Computed values

With PET-OMat-S (machine-learned potential), we obtain for In3Ga5NAs7 (space group P1) a shear modulus (Hill average) of 28.15 GPa, a Young's modulus (Hill average) of 72.08 GPa, a highest zone-centre vibration of the computed cell of 407.1 cm⁻¹, an energy of mixing from Ga8NAs7 and In8NAs7 in the R3 structure of 33.51 meV/atom, a Poisson's ratio (Hill average) of 0.280 and a Vickers hardness (empirical estimate) of 4.250 GPa. With r2SCAN, we obtain for MoNi4 (space group C2/m) a longitudinal speed of sound in a polycrystal of 5.751 km/s, a transverse speed of sound in a polycrystal of 2.763 km/s and an elastic Debye temperature of 406.9 K. Calculations on the point defect W_Pt[0] (site 1 of 2) in Ir4Mo5Pt2W (space group Pmm2) (48-atom cell) with r²SCAN+D3(BJ) yield a density of states within about 0.4 eV of the Fermi level of 0.637 states/eV per atom. Calculations on CuAsO2 (space group P-1) with r²SCAN+D3(BJ) yield a calculated smallest direct gap of 1.492 eV. With r2SCAN, we obtain for the point defect Te_Mg in zinc blende magnesium selenide (1 in 27) a substitution energy of 4.46 eV. Calculations on the point defect Ni_Pt[0] in Cu3Ni2Pt (space group Cm) (36-atom cell) with PBEsol (remark: doubtful) yield a spin polarisation near the Fermi level of -14.32 % and a largest spin moment on one atom of 0.273 μB. With r2SCAN, we obtain for the (010) Cd3Mg2Se2Te3 surface (space group Cm) (8.9 Å film) a surface energy of 0.34 J/m². With r2SCAN, we obtain for the (100) CaGeMg surface (space group Pnma) (11.1 Å film) an ionization energy of 2.06 eV. Calculations on Ag3Bi2CsRb2 (space group R-3m) with PBEsol yield an elastic constant C33 of 31.81 GPa, an elastic constant C44 of 11.28 GPa, a Poisson's ratio (Hill average) of 0.282, a longitudinal speed of sound in a polycrystal of 2.202 km/s, a transverse speed of sound in a polycrystal of 1.214 km/s and an elastic Debye temperature of 123.8 K. With WC, we obtain for a (10-10)-cut slab of MoPd5 (about 8 Å thick ({11-20} on the underlying hexagonal axes)) a calculated band gap of 0.00 eV. With HSE06, we obtain for In2Ga2Al3N7 (space group Cm) a calculated widest gap near the Fermi level of 2.563 eV and a calculated gap between filled and empty levels of 2.563 eV. Calculations on a (110) film of GdCu (about 12 Å thick, with Ag for the outermost Cu) with r2SCAN yield a work function of 3.28 eV.